Simulation summary

The (11-20) face of Ta4Mo3 (space group R3m) (11.3 Å film) was studied in DFT-r2SCAN, where its density of states within about 0.2 eV of the Fermi level equals 0.813 states/eV per atom.

CaTaN2 (space group R-3m) was studied in DFT-HSE06, where its density of states within about 0.2 eV of the Fermi level equals 0.260 states/eV per atom and its mean Fermi velocity equals 7.134 10⁵ m/s.

Within DFT-HSE06, the (100) face of AuAsTe (space group P-1) (11.8 Å film) is found to have a density of states within about 0.2 eV of the Fermi level of 0.274 states/eV per atom.

The (110) face of CuGaGe (space group F-43m) (8.2 Å film) was studied in DFT-r2SCAN, where its density of states within about 0.2 eV of the Fermi level equals 0.264 states/eV per atom.

LaCu2Zn4 (space group I4/mmm) was studied in HSEsol, where its density of states within about 0.2 eV of the Fermi level equals 0.247 states/eV per atom.

Within GAM, a (010) thin film of ZrTaC2 (about 9 Å thick, with W for the outermost Ta) is found to have a density of states within about 0.2 eV of the Fermi level of 0.298 states/eV per atom.

NbIrB3 (space group Cmcm) was studied in DFT-r2SCAN, where its density of states within about 0.2 eV of the Fermi level equals 0.251 states/eV per atom.

The (10-11) face of FeNi6 (space group R-3) (12.3 Å film) was studied in HLE17, where its density of states within about 0.2 eV of the Fermi level equals 1.012 states/eV per atom, its spin polarisation near the Fermi level equals -78.40 % and its largest spin moment on one atom equals 3.091 μB.

MgScNi (space group P4/mmm) was studied in DFT-HSE06, where its density of states within about 0.2 eV of the Fermi level equals 0.493 states/eV per atom.

The (100) face of RhPtNi2 (space group I-4m2) (3.6 Å film) was studied in DFT-PBEsol, where its density of states within about 0.2 eV of the Fermi level equals 1.922 states/eV per atom and its largest spin moment on one atom equals 0.778 μB.

The (100) face of Zr2RhAu6 (space group C2/m) (12.0 Å film) was studied in DFT-r2SCAN, where its density of states within about 0.2 eV of the Fermi level equals 0.616 states/eV per atom.

Within HISS, the (10-11) face of PtAg2 (space group P-3m1) (9.2 Å film) (remark: doubtful) is found to have a density of states within about 0.2 eV of the Fermi level of 0.274 states/eV per atom.

Within LDA+SOC, the (101) face of Ti2Te (space group I4/mmm) (13.0 Å film) is found to have a density of states within about 0.2 eV of the Fermi level of 1.392 states/eV per atom.

Within AM05, the (100) face of Ta2WB2 (space group P4/mbm) (9.1 Å film) is found to have a density of states within about 0.2 eV of the Fermi level of 0.517 states/eV per atom.

TiPdIn (space group P-62m) was studied in DFT-r2SCAN, where its density of states within about 0.2 eV of the Fermi level equals 0.374 states/eV per atom, its spin polarisation near the Fermi level equals 26.42 % and its largest spin moment on one atom equals 0.577 μB.

SrCu (space group R-3m) was studied in optB88-vdW, where its density of states within about 0.2 eV of the Fermi level equals 0.558 states/eV per atom.

The (0001) face of Pt2AuTe3 (space group P-3m1) (5.1 Å film) was studied in DFT-r2SCAN, where its density of states within about 0.2 eV of the Fermi level equals 0.260 states/eV per atom.

Within AM05, SrMoF6 (space group I4/m) (remark: doubtful: the average over energy may be far from the value at the Fermi level itself, and can even change the other way) is found to have a density of states within about 0.2 eV of the Fermi level of 0.971 states/eV per atom.

Within TM, a (10-10) thin film of ScPtSn (about 8 Å thick) is found to have a density of states within about 0.2 eV of the Fermi level of 0.822 states/eV per atom.

A (100) thin film of Ru4Ir4Co (about 8 Å thick (on the ordered crystal's own axes), with Cu for the outermost Ir) was studied in DFT-r2SCAN, where its density of states within about 0.2 eV of the Fermi level equals 1.011 states/eV per atom, its spin polarisation near the Fermi level equals -8.84 % and its largest spin moment on one atom equals 1.882 μB.

Within r²SCAN+rVV10, the (010) face of LaYNiCu (space group Amm2) (11.3 Å film) is found to have a density of states within about 0.2 eV of the Fermi level of 0.783 states/eV per atom.

Within r²SCAN+SOC, the (001) face of PtCuZn3 (space group C2/c) (4.3 Å film) (remark: doubtful) is found to have a density of states within about 0.2 eV of the Fermi level of 0.369 states/eV per atom.

Within HISS, ordered CoNiGe0.5Si1.5 (space group Fmm2) is found to have a density of states within about 0.2 eV of the Fermi level of 0.132 states/eV per atom, a spin polarisation near the Fermi level of 49.63 % and a largest spin moment on one atom of 1.220 μB.

The (100) face of CaRu2GeAs (space group I4mm) (8.4 Å film) was studied in vdW-DF3-opt2, where its density of states within about 0.2 eV of the Fermi level equals 0.814 states/eV per atom.